HSEsol run on In2AlNP2 [Imm2] finished: calculated smallest direct gap = 0.657 eV, hole mass (harmonic mean over directions) = 0.209 m_e
HSE12 run on KNa2P, (110)-cut slab, approximately 8 Å thick, indexed in the ordered unit cell, with Li on the outermost Na sites finished: calculated smallest direct gap = 0.988 eV
PBEsol+D3(BJ) run on monoclinic TeAsI [P2_1/m, No. 11], 2D sheet, 3-layer-thick film finished: calculated smallest direct gap = 0.993 eV
HSEsol run on monoclinic HfSn4S9Se [Cm, No. 8] finished: calculated smallest direct gap = 1.662 eV
HSE06 run on TlCdFBr2 [P21/m] finished: calculated smallest direct gap = 4.250 eV
HSEsol run on (110)-oriented triclinic BaAs2Te2Se6 surface [P-1, No. 2], film thickness 8.6 Å finished: calculated smallest direct gap = 1.772 eV
r²SCAN+D3(BJ)-ATM run on monoclinic K2HgSeTe [P2_1/m, No. 11] finished: calculated smallest direct gap = 1.071 eV
r²SCAN+rVV10 run on (010)-oriented triclinic Ca3SiO4Br2 surface [P-1, No. 2], film thickness 14.6 Å finished: calculated smallest direct gap = 4.628 eV
optB86b-vdW run on monoclinic CaPb2O2Cl2 [C2/m, No. 12], 2D sheet, 1L finished: calculated smallest direct gap = 3.224 eV
PBEsol run on (010)-oriented monoclinic Mg2Cd2STe3 surface [Cm, No. 8], film thickness 4.4 Å finished: calculated smallest direct gap = 2.466 eV
HISS run on (100)-oriented tetragonal NaAg2AsO4 surface [I-42m, No. 121], film thickness 12.3 Å finished: calculated smallest direct gap = 2.899 eV
PBEsol run on (001)-oriented tetragonal CsTl2NbTe4 surface [I-42m, No. 121], film thickness 13.5 Å finished: calculated smallest direct gap = 1.532 eV
HISS+SOC run on MgZn3Se3Te [R3m] finished: calculated smallest direct gap = 1.674 eV, hole mass (harmonic mean over directions) = 0.291 m_e
r²SCAN+rVV10+SOC run on (100)-oriented monoclinic Rb2CaBr4 surface [C2/m, No. 12], film thickness 12.2 Å finished: calculated smallest direct gap = 4.707 eV
mTASK run on (110)-oriented orthorhombic BaPdS2 surface [Cmcm, No. 63], film thickness 5.7 Å finished: calculated smallest direct gap = 1.132 eV
HSE06 run on (11-20)-oriented hexagonal SrAuAs surface [P6_3/mmc, No. 194], film thickness 8.9 Å finished: calculated smallest direct gap = 0.919 eV
r²SCAN run on (100)-oriented tetragonal PoGa2Se4 surface [I4/m, No. 87], film thickness 7.5 Å finished: calculated smallest direct gap = 1.744 eV
HSE12s run on orthorhombic CdZnTe2 [Pmc2_1, No. 26] finished: calculated smallest direct gap = 1.864 eV
HSE06 run on Hg2ZnTe3 [I-4m2], (100) surface, 4.5 Å film finished: calculated smallest direct gap = 2.107 eV
HSE06 run on Ag2GeSTe2 [Cmc21], (010) surface, 10.9 Å film finished: calculated smallest direct gap = 1.196 eV
r²SCAN run on Ba2OHI, (100)-cut slab, ~12 Å thick, indexed on the ordered crystal's axes finished: calculated smallest direct gap = 3.776 eV
HSE06 run on (010)-oriented orthorhombic YNbIr2Sb2 surface [Pmn2_1, No. 31], film thickness 9.0 Å finished: calculated smallest direct gap = 0.443 eV
HSE03 run on monoclinic WAlO4 [C2/m, No. 12] finished: calculated smallest direct gap = 2.141 eV
r²SCAN+D3(BJ) run on orthorhombic Ga5N2P3 [Imm2, No. 44] finished: calculated smallest direct gap = 0.516 eV